Calculated properties

Crystal, System, Functional, Remark, net Cu GPC at 300 °C [atoms/nm²], net Cu GPC at 400 °C [atoms/nm²]
thermal ALD of copper on Cu(111) with [CuI]3 as the precursor and CH3CH2OH as the co-reactant, "doses: 10 Pa for 2 s then 100 Pa for 10 s, with 5 s purges", a mean-field microkinetic model on optB88-vdW//rev-vdW-DF2 (worse than guessing on published processes), "this model missed its lab check; growth may be false or begin too cold, as the functionals may put it too far downhill; unlimited, CVD-like growth from an endless supply of gas", 0.19, 4.1